According to r2SCAN meta-GGA, orthorhombic AlLiSe2 [P212121] has a ρ_calc of 3.33 g/cc, an energy relative to competing phases of 42 meV atom⁻¹ and an E_coh of 3.78 eV atom⁻¹.